Calculated properties

## LaYAu$_2$Bi$_4$ [No. 99]
r2SCAN+rVV10 results
states at Fermi level with spin-orbit coupling: 0.34 per eV per atom

## α-Mn-type Sc$_5$Re$_{24}$
r2SCAN results
states at Fermi level with spin-orbit coupling: 0.49 per eV per atom

## NaCl-type DyBi
r2SCAN+rVV10 results
states at Fermi level with spin-orbit coupling: 0.15 per eV per atom

## LaMn$_4$Sn$_6$ [No. 121]
r2SCAN results
states at Fermi level with spin-orbit coupling: 0.66 per eV per atom

## ordered PdSn$_{0.75}$Si$_{0.25}$ [No. 6]
r2SCAN results
states at Fermi level with spin-orbit coupling: 0.26 per eV per atom

## MnCuSb$_2$ [No. 164]
r2SCAN results
states at Fermi level with spin-orbit coupling: 0.39 per eV per atom

## ScHfPt2 [Cmcm]
r2SCAN results
states at Fermi level with spin-orbit coupling: 0.48 per eV per atom
cohesive energy with spin-orbit coupling: 6.31 eV/atom

## Sr$_5$In$_2$Bi$_6$ [No. 55]
r2SCAN+rVV10 results
states at Fermi level with spin-orbit coupling: 0.15 per eV per atom

## SrPd2Sn2 [I4/mmm]
r2SCAN results
states at Fermi level with spin-orbit coupling: 0.52 per eV per atom

## Ca$_2$ScPt$_4$Ge$_3$ [No. 115]
r2SCAN results
states at Fermi level with spin-orbit coupling: 0.55 per eV per atom

## BiF4 [I41/amd]
r2SCAN results
states at Fermi level with spin-orbit coupling: 0.11 per eV per atom

## Ba$_3$Pt$_2$Ga$_2$ [No. 71]
r2SCAN results
states at Fermi level with spin-orbit coupling: 0.58 per eV per atom